With PET-MAD, harmonic, on a structure that the potential relaxed and DFT didn't, we obtain for rocksalt potassium fluoride a TO phonon at Γ of 204 cm⁻¹. In the lab, it shows a zone-centre TO phonon of 190 cm⁻¹ (cubic).